DFT results

According to HISS, Re_Ti in rutile titania (P42/mnm) (spin-polarized, total moment 1 μB at charge state +2 and 2 μB at charge state +1, not the lowest-energy structure but a metastable one at charge state +1) (remark: depends on the cell's size; the host also self-traps holes; such barriers missed their lab check, and real ones can be far lower) has a Marcus capture barrier (hole capture at charge +1) of 0.57 eV. At the r²SCAN level, Be_Si in zinc-blende carborundum (net magnetization 2 μB (q = 0), 1 μB (q = -1)) (remark: the spin is unsure; the carrier changes its orbital on the way; from an extrapolated curve; such barriers missed their lab check, and real ones can be far lower) shows a Marcus capture barrier (electron capture at charge 0) of 1.45 eV, a classical capture barrier from the configuration-coordinate curves (hole capture at charge -1) of 0.00 eV and a Marcus capture barrier (hole capture at charge -1) of 0.00 eV.